Task: estimate the LDA+SOC result for CdTi₂ (I4/mmm, #139).
Answer: minimum optical phonon frequency ω_min at the Γ point (imaginary modes negative) 113.3 1/cm

Q: What does SevenNet-0 (machine-learned potential) give for ordered Ta₁.₅Nb₀.₅Re (P4/mmm, #123)?
A: The minimum optical phonon frequency ω_min at the Γ point (imaginary modes negative) is 55.48 1/cm.

Q: What does rVV10 give for CrTe2 (P63/mmc) (remark: not the ground state; doubtful)?
A: The minimum optical phonon frequency ω_min at the Γ point (imaginary modes negative) is 14.88 1/cm.

Task: estimate the DFT-PBEsol result for La₂O₃ (R3̄c, #167).
Answer: minimum optical phonon frequency ω_min at the Γ point (imaginary modes negative) 113.2 1/cm, directionally averaged lattice thermal conductivity κ_L at 300 K 5.408 W/mK, lattice thermal conductivity perpendicular to the c axis at 300 K 5.859 W/mK, κ_L,c(300 K) 4.506 W/mK and κ_l,avg (300 K, no isotope scattering) 5.408 W/mK

Task: estimate the PBE0-1/3 result for ZrNiF₆ (Fm3̄m, #225) ((001)-plane biaxial strain: -1.5%).
Answer: minimum optical phonon frequency ω_min at the Γ point (imaginary modes negative) -71.84 1/cm

Q: What does DFT (r2SCAN) give for ordered Ga₀.₇₅Al₀.₂₅Sb (Amm2, #38) (-1.2% uniaxial deformation along [001])?
A: The minimum optical phonon frequency ω_min at the Γ point (imaginary modes negative) is 45.43 1/cm.

Q: What does hybrid DFT (HSE06) give for PtMoW₂ (P4/mmm, #123)?
A: The minimum optical phonon frequency ω_min at the Γ point (imaginary modes negative) is 127.5 1/cm.

Q: What does DFT-PBEsol give for Lu₃As₂Bi (P3̄m1, #164)?
A: The minimum optical phonon frequency ω_min at the Γ point (imaginary modes negative) is 69.81 1/cm.